Formula & Symmetry & System & Functional & Remark & Result \\
\hline
(2×1)-reconstructed Ge(100) surface with each dimer atom capped by a single I & - & etch step (*Ge)2(*GeI)GeI + H2O(g) → (*Ge)2(*GeI)Ge(OH) + HI(g) (H2O replacing I), in-plane cell area of 1.28 nm² & HSE06-D3(BJ)//r2SCAN+rVV10 & its k-points omit Γ, so the gap may be too wide & computed initial thin-slab band gap including surface states 1.51 eV; pre-reaction highest occupied energy level of the slab with respect to vacuum -5.80 eV; lowest unoccupied level of the slab relative to the vacuum level before reaction -4.29 eV; computed E$_{gap}$ (thin slab, incl. surface states, TS) 1.41 eV; computed electronic band gap of the thin slab model at the end of the step, including surface states, with any evolved gas removed 1.51 eV; slab HOMO energy vs. vacuum after reaction, with any gas-phase product removed -5.78 eV \\
HfZrO4 & Pc & Mg on Hf's site next to N on O's site, polar orthorhombic phase, Hf and Zr in alternate (001) planes, charge +2, spin 1/2, on the O site with 2 Hf and 1 Zr at a mean 2.11 Å, about C1 symmetry, nucleus: N with 2 O at 1.34 to 1.36 Å, 1 Mg at 2.30 Å and 1 Hf at 2.31 Å, part of the defect and with the most spin & DD-PBE0 on HSE06 geometries & - & ¹⁴N isotropic hyperfine coupling constant 32.7 MHz; nitrogen-14 anisotropic hyperfine parameter (A∥ − a)/2 36.2 MHz; ¹⁴N nuclear quadrupole coupling constant 4.67 MHz; N↑ − N↓ in the atom's Voronoi cell 0.589 electrons \\
diamond cubic silicon & - & pair made of a B substitutional and an Au substitutional, total spin moment of 1 μB in the +1 charge state and 2 μB in the 0 charge state & DD-r2SCAN & the spin is unsure & total mass-weighted distortion ΔQ (+1/0) 1.26 amu^½ Å; largest atomic displacement between the +1 and 0 charge states 0.07 Å \\
F diffusion along the Σ5 (001) twist grain boundary in fcc Ir & - & - & r2SCAN & this method missed its lab check & activation energy Q for diffusion parallel to [310], incl. any defect formation 2.22 eV; activation energy Q for diffusion parallel to [$\bar{1}$30], incl. any defect formation 2.23 eV; activation energy in the easiest direction minus the bulk value -0.72 eV; lowest grain-boundary diffusion activation energy relative to bulk, including the segregation energy -2.31 eV \\
SiH$_{2}$I on Si-terminated NbSi$_{2}$(10$\bar{1}$2) with a preadsorbed N(CH$_{3}$)$_{2}$ density of 3.9 × 10¹⁴ cm⁻² & - & A = 1.53 nm² & r2SCAN+rVV10//rev-vdW-DF2 & the same calculation in rev-vdW-DF2 missed its lab check on clean surfaces; the layer rearranges into a higher form than its reference, and a lower one may exist; a bond is so stretched that an adsorbate may be little more than its pieces & change in E$_{ads}$ with respect to the pristine surface (positive = less strongly bound) 0.61 eV \\
5-layer stack of H-MoTe2 in AbA BcB CaC AbA CaC stacking & - & bottom-up stacking notation, uppercase anions & LDA & not checked against measurements & change in average atomic-site electrostatic potential from layer 1 to layer 2 (numbered from the bottom up) -54.8 mV; change in average atomic-site electrostatic potential from layer 2 to layer 3 (numbered from the bottom up) -69.6 mV; change in average atomic-site electrostatic potential from layer 3 to layer 4 (numbered from the bottom up) -63.0 mV; change in average atomic-site electrostatic potential from layer 4 to layer 5 (numbered from the bottom up) 48.7 mV \\
alpha-quartz silicon dioxide & - & pair made of an interstitial Cu atom and a Ge atom occupying a Si lattice site, charge +2, spin 1/2, about C1 symmetry, nucleus: Si with 4 O at 1.57 to 1.69 Å, 2.75 Å from the atom with the most spin & DD-PBE0 on HSE06 geometries & - & N↑ − N↓ in the atom's Voronoi cell 0.000 electrons \\
a 5-layer stack of MoSe2 in AbA BcB CaC BcB AbA stacking & - & sites lettered from the bottom, anions in capitals & rev-vdW-DF2 with spin-orbit coupling & not checked against measurements & change in average atomic-site electrostatic potential from layer 1 to layer 2 (numbered from the bottom up) -43.7 mV; change in average atomic-site electrostatic potential from layer 2 to layer 3 (numbered from the bottom up) -52.0 mV; change in average atomic-site electrostatic potential from layer 3 to layer 4 (numbered from the bottom up) 52.0 mV; change in average atomic-site electrostatic potential from layer 4 to layer 5 (numbered from the bottom up) 43.7 mV \\
short-circuited Mo(110)/Pca2_1-Hf$_{0.5}$Zr$_{0.5}$O$_{2}$(001)/Mo(110) heterostructure & - & 8 cation planes thick, ordered alloy, bcc Mo strained to fit the film, abrupt single-domain model, polarization counted from cubic fluorite, with Y in place of all the outermost cations and 1/2 O removed for each outermost cation at its top interface, at the bottom electrode & r2SCAN+rVV10 & this method missed its lab check; includes any change in the interface's bonding & switching-induced shift of the electron injection barrier (P away from minus toward the electrode) 0.07 eV; effective screening length λ$_{eff}$ 0.007 Å \\
initially bare Mo(110), then modified (added Cl: 1.2 per nm²) & - & recoil ejection of MoCl from the surface, kick along the outward normal to the group MoCl as a whole with ligands that it shared with its neighbours, which has 10 Mo-Mo and 2 Cl-Mo bonds to the surface and whose Mo lies 1.92 Å below the highest atom, 0.84 nm² cell at 0 K & r2SCAN & - & pre-kick average length of its Mo-Mo surface bonds 2.88 Å; mean chlorine-molybdenum bond length to the surface before the kick 2.59 Å; d(Mo-Cl) within the group, prior to the kick 2.50 Å; initial net Bader charge of the group -0.48 e; q$_{Bader}$ of the kicked Mo (before the kick) 0.13 e; pre-recoil average Bader net charge of the molybdenum atoms bonded to it 0.02 e \\
4H-silicon carbide & P6$_{3}$mc, no. 186 & pair made of an interstitial F atom and antisite C on the Si sublattice, at the h site of Si, total magnetic moment 0 μ_B for q = +1 and 1 μ_B for q = 0 & HISS & one charge is never the lowest (negative U); such values missed their lab check & Franck–Condon energy E$_{FC}$ in final charge state +1, from the ground-state geometry of initial charge state 0 0.65 eV; Huang–Rhys factor S for relaxation in charge state +1 from the geometry of charge state 0 13; ħω_eff, charge state q = +1, along the +1/0 configuration coordinate 46 meV; Franck–Condon energy E$_{FC}$ in final charge state 0, from the ground-state geometry of initial charge state +1 0.82 eV; Huang–Rhys factor S for relaxation in charge state 0 from the geometry of charge state +1 12; ħω_eff, charge state q = 0, along the +1/0 configuration coordinate 65 meV \\
non-crystalline In-Zn oxide of metal composition In:Zn = 1:1 & - & O atom (bonded to 2 In and 2 Zn; 3.20 Å from the defect) at an O vacancy with one H 4.1 Å away (charge -1; as H on metal; the missing O was bonded to 2 In and 2 Zn; the metals nearest to the vacant site are Zn at 1.6 Å, In at 1.8 Å, In at 2.5 Å, In at 3.1 Å and Zn at 3.3 Å) & LAK on r2SCAN geometries & such values missed their lab check; a learned potential made the glass; metals trap two of the electrons, and in HSE06 such forms are almost never as stable as charge +1 & ¹⁷O QCC (C_Q) 1.48 MHz \\
aqueous-phase reaction of F⁻ with Si(SiH$_{3}$)F$_{2}$-SiH$_{3}$ (Si cluster model) that breaks the Si-Si bond & - & associative attack at 1 molar etchant, with 2 more water molecules included explicitly & DLPNO-CCSD(T)/CBS//B3LYP-D4 plus ωB97M-V/SMD solvation & this method missed its lab check & Gibbs energy of activation at 25 °C taken as the largest increase from the reactants or any preceding minimum 62.6 kJ/mol; log₁₀(k$_{TST}$/s⁻¹) per bond (25 °C, [etchant] = 1 M) 1.8 \\
GaClF$_{2}$ + HCl → GaCl$_{2}$F + HF (gas-phase protonolysis) & - & - & ωB97M-V//ωB97X-D3(BJ) & - & heat of reaction ΔH at 298 K -30.2 kJ/mol; reaction free energy ΔG at 100 °C and 1 bar -29.1 kJ/mol; reaction free energy ΔG at 200 °C and 1 bar -28.9 kJ/mol; reaction free energy ΔG at 300 °C and 1 bar -28.6 kJ/mol; reaction free energy ΔG at 400 °C and 1 bar -28.3 kJ/mol \\
β-Si3N4(0001) with 6.0 NH2 and 6.0 NH per nm² & - & band of the antisymmetric Si-N stretch of N bonded to Hf and two Si (one mode per cell) at the reacting site after the step N-HfCl2(NH2)* + NH3 → N-HfCl(NH2)2* + HCl (earlier: HfCl4 binds at N-H and loses Cl as HCl, then NH3 replaces the grafted group's Cl with NH2, releasing HCl), 1.5 nm² cell & PBEsol & not checked against measurements; the product may have lower forms; rough, from few k-points & infrared intensity per cell, sum of the two in-plane polarizations 810 km/mol \\
amorphous In-Ga-Zn-O (In:Ga:Zn = 1:2:1) & - & Zn atom (bonded to 5 O; to 4 O without the defect; 2.63 Å from the defect) at interstitial H (charge +1; as a hydroxyl; nearest metals Ga at 2.4 Å, Ga at 2.4 Å, Zn at 2.6 Å, Zn at 2.7 Å and In at 2.8 Å) & HSE06 on r2SCAN geometries & such values missed their lab check; a learned potential made the glass & ⁶⁷Zn NQCC (C_Q) -37.0 MHz \\